DFT results

Task: estimate the r²SCAN+rVV10 with PBEsol's Born charges and ε∞ result for a perovskite cell of 8 SrTiO3 units with 4 of its strontium atoms replaced by calcium (one quasi-random cell, (001) film clamped to the lattice of SrRuO3, space group Pm, pseudocubic axes a ≤ b, single domain at 0 K and fixed strain) (remark: this method missed its lab check; the perovskite cell's tilts and polarity may come from its cation order; for one orientation of the dopants; the cell is polar, so this may be a frozen ferroelectric's response; omits the quantum motion that keeps real SrTiO3 non-polar).
Answer: minimum principal static relative permittivity 34.6, middle eigenvalue of ε_static 92.8 and largest eigenvalue of the static dielectric tensor 179

Q: What does harmonic transition-state theory on rev-vdW-DF2 give for the dissociation step *Co(CO)3 → *Co(CO)2 + *CO on the (110) facet of CoAl terminated by both Al and Co (remark: this method missed its lab check on barriers; an earlier saddle may be higher)?
A: The log10 k_f(200 °C) in s⁻¹ is 9.4, the log10 k_f(300 °C) in s⁻¹ is 10.1, the log10 k_f(400 °C) in s⁻¹ is 10.5 and the lg(k_rev/s⁻¹) at 300 °C, site-normalised, unit coverages is 4.3.

Task: estimate the r²SCAN with half a core hole result for the mean spectrum of 8 random O atoms in amorphous In-Ga-Zn-O (In:Ga:Zn = 10:1:1) (quenched, defect-free, sample ID 1, 1 eV broadening applied, energy calibrant: measured ZnO peak) (remark: not checked against measurements; a learned potential made the glass).
Answer: O K-edge absorption intensity at the top of peak 1 of 2 (as a cross section) 1.04 Mb and peak absorption cross section at the oxygen K edge (2nd peak out of 2) 0.90 Mb

Task: estimate the r²SCAN+rVV10 result for Ti3 supported on H-capped Si(111), with a single H atom per top-layer Si atom (most stable isomer identified, with any surface reaction) (remark: this method missed its lab check; it reacts with the surface, and a lower structure may well be missing).
Answer: E_b = [n E_adatom/slab − E_cluster/slab − (n − 1) E_slab]/n 1.55 eV, energy per atom above the bulk-metal reference 0.89 eV and cohesive energy per atom of the adsorbed cluster, including its bonding to the surface, vs. free atoms (positive = bound) 3.98 eV

Task: estimate the r²SCAN+rVV10 on rescaled rev-vdW-DF2 geometries result for Ag in place of one W atom 3.1 Å below the W(100) surface (remark: the same calculation in rev-vdW-DF2 missed its lab check on pure metals).
Answer: formation energy of substitutional Ag on the W site (referenced to the elemental solids) 2.77 eV and energy of segregation from the corresponding site 4.6 Å deep to this site (negative if favorable) 0.01 eV

Q: What does r²SCAN+rVV10 give for lone potassium adatom on suspended monolayer 1H-WSe2 with one oxygen dopant replacing an Se atom of the upper face (adsorption site on approach from below) (remark: this method missed its lab check)?
A: The signed height from the midplane of the layer, positive above is -4.24 Å.

Task: estimate the rev-vdW-DF2//r²SCAN+rVV10 result for the reaction O-H* + HfI4 → O-HfI3* + HI at a full inhibitor layer of butylphosphonic acid (bound by BuPO3H2 + OH* → PC4H10O3* + H2O; 3.3 per nm²), less one molecule per cell, on amorphous HfO2 with 6.7 OH/nm² (simulation cell cross-section 1.19 nm²) (remark: not checked against measurements; from a constrained structure, not a true saddle; one patch of a glass that a learned potential made; the products lie above the transition state).
Answer: transition-state level, with the zero of energy at the separated reactants -0.36 eV and TS energy on the inhibited surface relative to that on the uninhibited surface, each at its best site 1.37 eV

Task: estimate the r²SCAN on r²SCAN+rVV10 geometries result for the reaction Si-O + HF → Si-F + H-O of one molecule with one Si-O bond in a-SiO2 (for one 1.62 Å Si–O bond chosen for its low-energy transition state, attacked Si coordinated by 4 O, leaving O by 2 Si, Si–O–Si angle 128°) (remark: not checked against measurements; a learned potential made the glass).
Answer: pre-reactive complex energy relative to the separated reactants (free molecule and empty glass) -0.30 eV

Q: What does scalar-relativistic PBE0 give for the isolated neutral B–Br diatomic system (lowest-energy electronic solution found, vs. two non-interacting atoms) (remark: not checked against measurements)?
A: The potential energy of interaction with the atoms 0.9 Å apart is 57.80 eV, the potential energy of interaction with the atoms 1 Å apart is 35.15 eV, the potential energy of interaction with the atoms 1.1 Å apart is 20.13 eV, the potential energy of interaction with the atoms 1.2 Å apart is 10.37 eV, the potential energy of interaction with the atoms 1.3 Å apart is 4.153 eV and the potential energy of interaction with the atoms 1.4 Å apart is 0.281 eV.

Task: estimate the r²SCAN result for a freestanding 0.21-nm-thick (001)-oriented thin film of titanium disilicide [Fddd] (1 atomic layer thick, axes chosen so that a < b < c) (remark: magnetic here, unlike the bulk, perhaps spuriously).
Answer: density of states at the Fermi level 0.453 states/(eV atom)

Q: What does PBE0-D3(BJ)//ωB97X-D3(BJ) give for the gas-phase dissociative electron attachment e⁻ + Se(SiMe3)Cl → Se(SiMe3)⁻ + Cl (remark: not checked against measurements)?
A: The thermochemical threshold E_th(0 K) is 0.30 eV.

Task: estimate the r²SCAN result for N migration by the interstitial mechanism in HfSiO4 [I41/amd] (path: the lowest for long-range travel along one line, charge -3) (remark: a rival form or path lies close; not checked against measurements).
Answer: migration barrier at a hydrostatic volumetric strain of -1.5% 1.560 eV, migration barrier at a hydrostatic volumetric strain of +1.5% 1.772 eV, diffusion barrier at -2% equibiaxial strain in the (001) plane 1.345 eV, diffusion barrier at +2% equibiaxial strain in the (001) plane 1.919 eV, E_m under [100] uniaxial stress at -1% strain (most favourable orientation) 1.595 eV and E_m under [100] uniaxial stress at +1% strain (most favourable orientation) 1.733 eV

Task: estimate the r²SCAN ΔSCF on r²SCAN+rVV10 geometries result for a C atom (bonded to 3 H and 2 Al; one of 2 alike) of gaseous trimethylaluminium dimer (Al2Me6) (isolated molecule) (remark: its lab check passed, but lacked some of these elements).
Answer: C 1s core-electron binding energy (CEBE) relative to vacuum after calibration to a single measured line 290.19 eV, C 1s BE shift from C with 4 bonded H neighbors in CH4 vapor -0.65 eV, C 1s initial-state shift vs. C bound to 4 H in CH4(g) 0.56 eV and core-hole screening part of the C 1s CLS relative to C coordinated to 4 H in an isolated CH4 molecule -1.21 eV

Q: What does r²SCAN give for tetragonal HfO2 in P42/nmc with non-compensating O vacancies at 3.12% of the O sites (fully relaxed Hf32O62 supercell) (remark: not checked against measurements)?
A: The shortest cell edge in the pseudocubic setting is 5.051 Å, the second-longest pseudocubic lattice parameter is 5.051 Å and the largest pseudocubic lattice parameter is 5.195 Å.

Q: What does r²SCAN give for a Ga atom (bonded to 4 O; 2.64 Å from the defect) at interstitial H (charge +1; as a hydroxyl; nearest metals Zn at 2.4 Å, Ga at 2.5 Å, Ga at 2.6 Å, In at 2.8 Å and In at 3.0 Å) in low-density a-InGaZnO4 model with ρ = 4.75 g·cm⁻³ (remark: not checked against measurements; a learned potential made the glass; includes a lasting rearrangement of the glass; without the cell's charged background, about 0.2 eV higher per unit of positive charge; with the core hole its sign may differ)?
A: The Ga 1s BE shift (initial state only) vs. mean Ga BE of the defect-free film is 0.27 eV and the ΔE_B(Ga 1s, initial state) with respect to the same site in the defect-free cell is 0.16 eV.

Task: estimate the r²SCAN result for an O atom (bonded to 1 In and 2 Zn; to 1 In and 3 Zn without the defect; 2.95 Å from the defect) at an O vacancy holding two H (charge +2; as one H on metal and a hydroxyl; the missing O was bonded to 3 In and 1 Zn; nearest metals In at 2.0 Å, Zn at 2.1 Å, In at 2.3 Å, In at 2.7 Å and Ga at 3.1 Å) in amorphous In-Ga-Zn-O (In:Ga:Zn = 4:2:3) (remark: not checked against measurements; a learned potential made the glass; without the cell's charged background, about 0.2 eV higher per unit of positive charge; with the core hole its sign may differ).
Answer: O 1s BE shift (initial state only) vs. mean O BE of the defect-free film -0.55 eV and ΔE_B(O 1s, initial state) with respect to the same site in the defect-free cell -0.01 eV